WC predicts that ordered Mg0.75Hg0.25Se in P-43m, No. 215 has a maximum phonon frequency at Γ (simulation cell) of 310.0 cm-1, a VRH Poisson's ratio of 0.381, a longitudinal wave velocity of the polycrystalline aggregate of 3.854 km/s, a transverse wave speed c_T in a polycrystalline solid of 1.689 km/s and a Debye temperature Θ_D from the average sound velocity of 188.7 K. PET-OMat-S (machine-learned potential) gives Ge4P5N3 in R3, No. 146 a maximum phonon frequency at Γ (simulation cell) of 715.2 cm-1.